Calculated properties

1. WMoS4, V substituting for Mo in a sheet, under +2% of biaxial strain in its plane, 25% V: SCAN work function 5.93 eV
2. GaLi2PTe (P4/mmm, tetragonal), (110) facet, 5.0 Å thick: PBEsol work function 5.00 eV